DFT results

Q: What does r²SCAN + SOC give for C6H10ClNO (C2/c)?
A: The spin splitting ΔEVB is 0.00 meV, the linear-in-k valence-band spin-splitting parameter is 0.00 eV Å, the magnitude of the conduction-band spin splitting is 0.00 meV and the spin-splitting parameter α of the conduction band is 0.00 eV Å.